Relaxed structures from a DFT study of interstitial H near the interface of Si3N4 on GaN(1-100)

They can include metastable forms and reference structures, such as a clean host or a free molecule. Learned potentials proposed many of the starting structures, and made any amorphous part.

A periodic cell (Ga160H37N300Si100, net moment 1 μB), relaxed in HSE06:
597
Lattice="12.7344 10.3688 0 -12.7344 10.3688 0 -0.7444 -0.0573 24.4299" pbc="T T T"
H 1.585 4.443 0.023
H -4.998 9.894 -0.001
Ga 7.791 12.957 0.445
Ga -1.776 2.409 0.504
Ga -8.031 12.767 0.49
Ga -1.783 12.809 0.53
Ga 4.693 12.801 0.458
Ga -4.935 12.956 0.457
N 4.558 14.846 0.528
N -1.834 4.438 0.62
N 4.573 4.455 0.564
N -11.298 9.617 0.625
N 1.463 9.673 0.64
N -5.031 4.605 0.691
Ga 1.441 7.692 0.747
N -1.861 9.684 0.682
N 10.841 9.67 0.692
Ga 1.473 12.904 0.666
N -5.039 14.972 0.699
N 1.3 14.953 0.695
Ga 1.496 2.351 0.844
N -1.904 14.825 0.752
Ga -8.156 7.731 0.935
Ga -1.829 7.707 0.881
Ga 4.566 7.732 0.924
N -7.97 9.664 0.854
N 4.749 9.68 0.853
Ga -1.894 18.079 0.933
Ga 1.296 18.057 0.914
N 1.441 4.289 1.024
Ga -4.984 7.7 0.959
Ga 7.728 7.709 0.964
N -4.941 9.638 0.983
N 7.779 9.648 0.981
Ga -0.165 10.337 1.519
Ga 12.527 10.282 1.548
N -3.381 12.308 1.543
N 9.351 12.318 1.53
N -0.228 1.848 1.601
Ga -0.22 5.106 1.64
Ga 3.052 10.352 1.648
N -6.455 12.343 1.593
N -0.184 12.296 1.559
N 3.111 12.313 1.601
N 6.265 12.355 1.578
Ga 2.957 15.502 1.583
Ga -3.402 5.12 1.688
Ga 3.041 5.106 1.708
Ga 6.126 5.12 1.702
N -0.201 7.077 1.729
Ga -9.662 10.271 1.669
Ga -3.352 10.367 1.731
Ga 9.362 10.377 1.737
N -9.566 12.205 1.676
Ga -3.451 15.498 1.742
Ga -0.285 15.508 1.694
Ga 6.119 15.488 1.685
N -6.601 7.052 1.835
N -3.389 7.06 1.84
N 2.98 7.051 1.805
N 6.121 7.056 1.833
Ga -6.489 10.405 1.797
Ga 6.231 10.415 1.794
N -0.307 17.469 1.849
N 2.928 17.454 1.763
N -3.444 17.435 1.883
N -0.187 9.7 3.408
Ga -3.378 12.912 3.446
Ga -0.201 12.905 3.436
Ga 3.036 12.925 3.449
Ga 9.355 12.916 3.436
N 2.983 14.879 3.447
N -0.198 20.06 3.445
Ga -0.211 2.528 3.454
N -3.396 4.489 3.505
N -0.227 4.484 3.494
N 3.027 4.48 3.542
Ga -0.197 7.731 3.535
N -9.74 9.666 3.504
N -3.358 9.7 3.545
N 3 9.695 3.481
Ga -9.676 12.898 3.498
Ga -6.532 12.926 3.471
Ga 6.195 12.932 3.455
N -6.585 14.867 3.526
N -3.416 14.853 3.549
N -0.232 14.857 3.514
N 6.145 14.87 3.507
Ga -6.581 7.737 3.619
Ga -3.384 7.735 3.618
Ga 2.969 7.729 3.588
Ga 6.143 7.743 3.621
N -6.549 9.699 3.59
N 6.181 9.709 3.588
N 9.368 9.709 3.553
Ga -0.245 18.106 3.63
Ga 2.954 18.079 3.587
Ga 9.323 7.744 3.651
N -1.794 1.915 4.404
N 1.409 1.914 4.381
Ga -4.988 5.143 4.439
Ga -1.797 5.135 4.44
Ga 1.389 5.122 4.415
Ga -11.346 10.328 4.393
Ga -1.747 10.327 4.413
Ga 1.392 10.336 4.376
Ga 4.569 10.343 4.449
Ga 10.972 10.335 4.433
N -8.107 12.277 4.445
N -4.951 12.288 4.419
N -1.781 12.28 4.392
N 1.412 12.293 4.368
N 4.606 12.295 4.412
N 7.778 12.297 4.407
Ga 1.382 15.495 4.411
Ga 4.554 15.511 4.433
Ga 4.577 5.149 4.484
N -8.185 7.093 4.499
N -4.985 7.094 4.509
N -1.781 7.091 4.487
N 1.374 7.083 4.474
N 4.556 7.101 4.52
N 7.726 7.097 4.532
Ga -8.159 10.329 4.457
Ga -4.949 10.339 4.469
Ga 7.776 10.347 4.473
Ga -4.998 15.514 4.472
Ga -1.814 15.499 4.465
N -1.824 17.455 4.539
N 1.365 17.45 4.492
Ga 1.397 2.548 6.247
N -11.35 9.691 6.24
N 1.388 9.693 6.225
Ga 1.398 12.916 6.236
Ga -1.791 2.548 6.263
N -4.992 4.509 6.274
N -1.809 4.499 6.282
N 1.39 4.5 6.267
N 4.578 4.51 6.313
Ga -8.177 7.74 6.323
Ga -4.99 7.737 6.328
Ga -1.799 7.727 6.31
Ga 1.375 7.731 6.294
Ga 4.559 7.749 6.335
Ga 7.733 7.742 6.347
N -8.175 9.695 6.282
N -4.966 9.692 6.282
N -1.766 9.687 6.254
N 4.559 9.705 6.277
N 7.764 9.698 6.287
N 10.96 9.689 6.271
Ga -8.14 12.928 6.286
Ga -4.968 12.925 6.276
Ga -1.786 12.91 6.257
Ga 4.585 12.931 6.263
Ga 7.764 12.929 6.266
N -4.997 14.874 6.302
N -1.811 14.861 6.299
N 1.391 14.869 6.259
N 4.565 14.882 6.273
Ga -1.818 18.098 6.35
Ga 1.374 18.099 6.311
N -0.189 1.91 7.193
Ga -3.406 5.135 7.214
Ga -0.206 5.127 7.195
Ga 2.976 5.147 7.215
N -6.585 7.105 7.238
N -3.401 7.088 7.227
N -0.211 7.083 7.213
N 2.961 7.102 7.224
Ga -12.92 10.324 7.195
Ga -9.772 10.337 7.183
Ga -6.567 10.343 7.169
Ga -3.363 10.326 7.168
Ga -0.181 10.322 7.184
Ga 2.96 10.339 7.177
Ga 9.363 10.331 7.179
Ga 6.162 10.35 7.17
N -9.749 12.293 7.195
N -6.556 12.298 7.224
N -3.373 12.281 7.197
N -0.185 12.277 7.187
N 2.985 12.296 7.185
N 6.171 12.306 7.208
N 9.355 12.286 7.197
Ga -6.575 15.523 7.246
Ga -3.408 15.502 7.232
Ga -0.205 15.494 7.198
Ga 2.977 15.513 7.205
Ga 6.156 15.52 7.214
N -0.215 17.45 7.225
N 2.964 17.468 7.224
N 6.144 7.109 7.26
N -3.417 17.456 7.252
N -0.205 4.481 9.034
Ga -9.774 7.748 9.047
Ga -0.235 7.718 9.037
Ga 2.958 7.749 9.048
N -9.769 9.705 9.014
N -6.574 9.717 8.979
N -3.379 9.673 8.978
N -0.174 9.675 9.021
N 2.967 9.706 9.011
N 6.159 9.722 8.981
N 9.35 9.675 8.989
Ga -9.746 12.946 9.042
Ga -0.184 12.896 9.048
Ga 2.989 12.946 9.033
N -0.204 14.848 9.034
Ga -0.236 18.087 9.048
N -0.177 20.044 9.031
Ga -3.382 2.548 9.051
Ga -0.185 2.529 9.054
N -3.433 4.497 9.056
N 2.99 4.527 9.062
Ga -3.435 7.718 9.063
Ga -6.59 7.761 9.07
Ga 6.141 7.765 9.086
Ga -3.379 12.914 9.051
Ga -6.56 12.954 9.077
Ga 6.171 12.956 9.065
N -6.578 14.898 9.08
N -3.434 14.863 9.07
N 2.991 14.895 9.052
N 6.155 14.899 9.055
Ga -3.443 18.089 9.083
Ga -1.819 5.09 9.947
N -1.836 7.043 9.935
N 1.356 7.089 9.947
Ga -4.967 10.345 9.868
Ga -1.79 10.283 9.906
Ga 7.762 10.347 9.878
Ga 10.94 10.284 9.915
Ga -8.161 10.396 9.869
Ga 4.572 10.397 9.872
N -1.837 17.412 9.945
N 1.358 17.457 9.949
N -1.781 1.872 9.972
N 1.424 1.904 9.998
Ga 1.382 5.128 9.965
Ga -5.017 5.151 10.038
Ga 4.582 5.171 10.024
N -8.19 7.123 9.98
N -5.027 7.102 10.03
N 4.54 7.124 9.989
N 7.702 7.103 10.048
Ga -11.332 10.318 9.995
Ga 1.403 10.317 9.991
N -1.777 12.239 9.97
N -4.961 12.308 10.001
N 1.425 12.272 9.992
N 7.768 12.311 9.998
N -8.173 12.356 10.014
N 4.562 12.357 10.007
Ga -1.816 15.458 9.951
Ga 1.384 15.496 9.961
Ga 4.585 15.539 10.01
Ga -5.016 15.52 10.055
N -4.97 9.681 11.634
N 7.76 9.682 11.644
N -8.121 9.776 11.64
N 4.616 9.777 11.644
N -1.783 9.584 11.687
N 10.947 9.584 11.695
Ga -1.759 2.456 11.829
Ga 1.46 2.522 11.843
N -1.835 4.398 11.751
N 1.406 4.466 11.789
Ga -1.901 7.642 11.758
Ga 1.297 7.733 11.752
Ga -8.248 7.821 11.78
Ga 4.487 7.821 11.789
Ga -1.757 12.826 11.826
Ga 1.461 12.891 11.835
N -1.832 14.768 11.755
N 1.406 14.835 11.783
Ga -1.903 18.01 11.768
Ga 1.296 18.102 11.753
N -5.075 4.547 11.903
N 4.61 4.615 11.892
Ga -5.079 7.76 11.888
Ga 7.653 7.76 11.904
N -11.302 9.691 11.858
N 1.434 9.691 11.854
Ga -8.167 13.037 11.88
Ga -4.932 12.962 11.861
Ga 4.568 13.038 11.872
Ga 7.799 12.963 11.859
N -5.075 14.915 11.916
N 4.612 14.985 11.878
Ga -6.507 10.412 12.53
Ga 6.225 10.413 12.547
N -0.302 6.959 12.629
Ga -3.371 10.146 12.616
Ga 9.36 10.145 12.626
N -6.557 12.333 12.645
N 6.175 12.334 12.647
N -0.301 17.33 12.636
Ga -0.237 4.96 12.706
N 2.854 7.099 12.706
Ga -0.226 10.247 12.749
Ga -0.234 15.331 12.707
N 2.855 17.47 12.702
N -0.097 1.852 12.757
Ga -3.403 4.96 12.786
Ga 2.943 5.165 12.768
N -3.465 6.942 12.762
Ga -12.963 10.246 12.753
Ga -9.596 10.335 12.766
Ga 3.138 10.333 12.765
N -3.349 12.107 12.788
N 9.382 12.106 12.789
N -0.095 12.223 12.752
Ga -3.4 15.327 12.792
Ga 2.945 15.536 12.756
N -3.466 17.31 12.774
N -6.732 7.371 12.93
N 6 7.369 12.944
Ga -6.615 5.302 13.04
N -9.701 12.299 12.99
N 3.034 12.298 12.978
Ga 6.117 5.299 13.056
H -6.562 12.5 13.651
H 6.167 12.512 13.651
N -8.895 9.165 14.134
N 3.842 9.164 14.137
H -0.771 9.884 14.14
H -0.773 20.252 14.145
Si -10.068 7.983 14.226
Si 2.669 7.981 14.228
N -3.772 9.203 14.2
N 8.959 9.198 14.21
N -0.32 4.048 14.349
Si -0.302 7.421 14.294
Si -7.283 8.556 14.345
Si -0.303 17.792 14.302
N -3.441 3.886 14.37
N 3.162 4.352 14.423
Si -3.462 7.546 14.438
Si 5.452 8.552 14.359
N -6.368 9.972 14.355
N 6.368 9.968 14.373
N -3.44 14.255 14.373
N -0.319 14.422 14.351
N 3.164 14.722 14.407
Si -3.465 17.911 14.45
Si -3.158 2.197 14.507
Si -0.112 2.389 14.462
Si -3.154 12.566 14.507
Si -0.11 12.762 14.456
N 1.054 8.45 14.605
Si 2.905 13.04 14.645
N 1.053 18.822 14.611
Si -9.834 13.039 14.661
N -1.858 7.509 14.955
N -6.732 15.373 15.01
N 6.009 15.375 14.991
N -1.86 17.878 14.964
N -1.574 1.782 15.122
N -1.57 12.152 15.12
Si 7.873 10.042 15.186
Si -4.864 10.051 15.168
N 1.389 2.155 15.404
N 0.282 6.294 15.423
N 1.393 12.528 15.39
N 0.279 16.667 15.432
H -1.569 0.861 15.541
Si 4.458 4.434 15.546
N -4.323 6.327 15.487
H -1.562 11.233 15.543
Si 4.464 14.803 15.523
N -4.329 16.693 15.5
N -4.158 11.605 15.617
N 8.575 11.602 15.62
N 2.869 7.161 15.697
N -7.17 7.584 15.749
N 2.868 17.528 15.69
Si -0.377 4.833 15.845
N 5.565 7.583 15.765
N -8.493 13.039 15.836
N 4.257 13.035 15.805
Si -0.377 15.203 15.849
Si -3.567 4.689 15.852
H -1.8 7.283 15.94
Si -3.571 15.056 15.857
H -1.798 17.654 15.949
Si -5.987 6.315 16.03
Si 6.742 6.311 16.049
Si 1.265 7.459 16.091
Si 1.268 17.828 16.098
N -1.97 4.863 16.512
N 7.689 9.049 16.548
N -5.061 9.059 16.523
H -5.431 13.906 16.467
H 7.309 13.904 16.466
N -1.973 15.233 16.512
Si -8.549 7.13 16.693
Si 4.183 7.13 16.705
H -6.033 8.804 16.655
H 6.714 8.798 16.68
N -4.494 3.565 16.877
N -10.523 10.487 16.903
N 2.207 10.493 16.895
N -4.5 13.935 16.879
N 4.242 5.388 17.005
N 4.245 15.755 16.981
Si 1.601 1.76 17.148
H 1.563 4.874 17.114
Si 1.599 12.139 17.133
H 1.556 15.252 17.124
N 0.626 4.503 17.226
N 0.62 14.879 17.234
Si -4.104 12.259 17.285
Si 8.633 12.255 17.284
Si -8.34 12.628 17.499
Si 4.396 12.625 17.468
N 0.771 8.042 17.559
H -2.855 9.791 17.584
H 9.892 9.794 17.595
N 0.793 18.401 17.579
N -6.146 6.268 17.889
N 6.576 6.274 17.922
Si -4.237 9.485 17.928
Si -11.709 9.733 17.866
Si 1.013 9.74 17.851
N -0.718 9.966 17.924
N -0.704 20.316 17.941
Si 8.516 9.481 17.954
N -7.972 10.99 18.041
N 4.758 10.988 18.029
Si -1.883 5.347 18.125
N -8.913 8.118 18.077
N 3.828 8.116 18.088
Si -9.32 9.864 18.108
Si 3.407 9.861 18.1
N 2.822 12.907 18.135
Si -1.884 15.716 18.123
N -9.919 12.885 18.177
N -7.133 13.68 18.246
N 5.594 13.673 18.231
Si 5.349 15.474 18.245
N 0.215 1.995 18.276
N -2.655 2.114 18.267
Si 5.337 5.107 18.281
N -1.847 7.047 18.296
N -5.025 11.049 18.289
N 7.716 11.05 18.294
N 0.217 12.377 18.261
N -2.659 12.491 18.272
N -1.831 17.408 18.32
Si -0.677 8.235 18.455
Si -0.655 18.587 18.481
Si -1.264 1.041 18.698
Si 0.349 3.699 18.707
Si -1.255 11.432 18.697
Si 0.347 14.075 18.719
H 2.287 6.247 18.915
N -4.322 8.09 18.922
H 2.313 16.581 18.879
N -3.414 5.141 18.965
N 8.452 8.088 18.968
Si -6.545 10.66 19.03
Si 6.188 10.664 19.019
N -3.416 15.509 18.967
N -1.181 4.207 19.228
N -10.659 9.891 19.249
N 2.065 9.868 19.231
N -1.182 14.589 19.237
Si -3.241 6.864 19.344
Si -5.916 7.526 19.271
Si 6.849 7.53 19.277
Si -2.803 3.519 19.394
Si 3.403 7.038 19.437
N -6.729 9.023 19.407
N 6.032 9.026 19.396
Si -2.796 13.893 19.404
Si -3.21 17.213 19.391
Si 3.403 17.395 19.415
N 4.706 5.849 19.745
N 4.751 16.249 19.699
Si 2.728 2.897 19.898
N 1.534 4.177 19.907
H -5.268 4.365 19.881
Si -6.941 13.154 19.909
Si 5.755 13.153 19.897
Si 2.73 13.276 19.854
N 1.541 14.557 19.908
H -5.24 14.75 19.916
N -0.162 8.408 20.057
H 5.329 8.949 20.126
H -7.421 8.956 20.148
N -0.142 18.759 20.087
N 10.999 10.807 20.343
N -1.692 10.854 20.355
Si 1.47 8.947 20.513
Si -11.256 8.976 20.536
N -6.717 11.558 20.514
N 5.99 11.563 20.503
N -8.431 13.625 20.499
N 4.28 13.665 20.494
N -5.785 14.218 20.597
N 6.911 14.228 20.573
H -0.656 3.172 20.803
N -9.923 7.87 20.815
N 2.858 7.902 20.831
N -3.335 2.812 20.91
N -3.299 13.207 20.93
H -0.688 13.739 20.941
N -2.876 6.941 20.965
N -5.889 7.249 21.002
N 6.858 7.239 21
N 2.084 12.199 20.99
N -2.773 17.247 21.01
Si 4.707 4.784 21.141
Si 4.76 15.195 21.102
H -2.311 6.121 21.222
Si -0.872 9.532 21.155
N -10.63 12.324 21.168
H -2.067 16.537 21.218
Si -0.877 19.884 21.17
H -5.63 6.314 21.281
H 6.845 6.276 21.291
Si 1.697 5.009 21.431
H 2.73 11.517 21.357
Si 1.725 15.379 21.449
Si -2.177 1.674 21.541
N -0.696 2.49 21.553
Si -2.125 12.094 21.555
N -0.656 12.933 21.554
H -9.911 11.81 21.666
N -12.064 9.827 21.818
N 0.678 9.78 21.821
N 3.262 5.079 21.946
Si -4.722 13.607 21.879
Si 7.973 13.604 21.852
N 3.327 15.63 21.855
H -1.442 3.977 22.038
N 1.044 6.531 22.071
Si 0.938 12.72 22.142
Si 0.856 2.425 22.242
Si -6.856 11.387 22.301
Si 5.876 11.389 22.294
N -1.606 4.928 22.37
Si -3.003 7.863 22.35
Si -5.822 8.281 22.443
Si 6.923 8.272 22.442
N 1.137 16.781 22.351
Si -2.968 18.184 22.386
Si 2.523 7.546 22.515
N -1.79 9.071 22.497
H -1.171 14.287 22.472
Si 2.602 17.831 22.498
N -1.77 19.413 22.527
N 8.503 9.022 22.645
N 0.923 4.111 22.677
N -4.252 9.059 22.669
N -7.01 9.599 22.668
N 5.74 9.604 22.674
N 1.208 14.315 22.65
N -7.202 15.249 22.694
N 5.534 15.217 22.685
N -4.377 4.614 22.821
Si -0.09 5.514 22.875
N -5.628 12.48 22.913
N 7.106 12.475 22.898
N -4.304 14.973 22.862
N -1.291 15.228 22.869
N -10.063 9.204 23.109
N 2.688 9.25 23.098
N -2.601 11.7 23.194
N 10.111 11.666 23.187
N -8.317 11.628 23.312
N 4.433 11.643 23.311
Si -2.906 10.031 23.387
Si 9.823 9.998 23.389
Si -11.522 10.122 23.388
Si 1.209 10.119 23.393
Si 0.322 15.581 23.427
Si 4.035 15.668 23.424
Si -2.872 5.163 23.47
Si -5.796 5.337 23.515
Si 4.016 5.283 23.461
Si -8.557 9.921 23.535
Si 4.191 9.946 23.538
Si -5.764 15.704 23.522
N 1.016 1.444 23.614
N -5.857 7.034 23.64
N 6.865 7.034 23.647
N 1.006 11.793 23.551
Si -2.796 15.523 23.583
N -2.835 6.822 23.675
N -9.02 6.93 23.682
N 3.622 6.907 23.666
N -2.866 17.184 23.736
H 0.01 17.19 24.089
H -0.313 6.074 24.199
H 6.973 9.847 24.427
